Calculated properties

compound, space group, case, method, remark, result, measured
HfNbTi2O8, Immm, "neutral O vacancy (next to 1 Nb and 2 Ti), 36-atom cell, from the pure elements", DFT (PBEsol), doubtful, formation energy 5.84 eV, -
FeNiAu₂, P4mm, "Pd substituting for Ni (Pd_Ni), on 1 of 8 sublattice sites", r2SCAN meta-GGA, doubtful: it relaxed to a cell whose proportions differ from the given one's by over 8%, ΔE_sub -0.14 eV, -
SnS (stannous sulfide), Cmc2₁, "ultrathin sheet, layer number N = 1", OFR2, -, ionization potential (IP) 4.73 eV, "SnS (Pnma): ionisation energy = 4.71 eV (single crystal, 300 K, XPS)"
AlSCl, P2₁/m, -, B3LYP, -, calculated largest spacing between adjacent energy levels near the Fermi level 5.444 eV; calculated HOMO-LUMO energy gap ΔE_HL 5.444 eV, -
chalcopyrite CuGaTe2, I-42d, "As substituting for Ga, 10% As", HSE06 hybrid DFT, doubtful, calculated largest spacing between adjacent energy levels near the Fermi level 1.251 eV; calculated HOMO-LUMO energy gap ΔE_HL 1.251 eV, "CuGaTe2 (I-42d): band gap = 1.24 eV (300 K, p-type)"
Nb₃Mo₃Al₂C₄, P3m1, "neutral C monovacancy (V_C) (site 4 of 4), 48 atoms/cell", r2SCAN meta-GGA, -, DOS near E_F (about ±0.4 eV) 0.470 states/eV per atom, -
MnAl₂, Fddd, "(010)-oriented surface, 3.9 Å thick film", r2SCAN meta-GGA, doubtful, work function Φ 4.41 eV, -
CoCuAl2, Cmme, -, WC, -, volume per atom 12.2 Å³/atom, -